Calculated properties

formula & symmetry & method & result \\
\hline
Ba₄ZrSe₆ & R3̄c, no. 167 & r²SCAN+rVV10 & mean phonon frequency (Ba) 85 cm-1; mean phonon frequency (Zr) 150 cm-1; mean phonon frequency (Se) 125 cm-1 \\
ZnIn2SnP4 & I-42m & r²SCAN & mean phonon frequency (Zn) 143 cm-1; mean phonon frequency (In) 124 cm-1; mean phonon frequency (Sn) 136 cm-1; mean phonon frequency (P) 293 cm-1 \\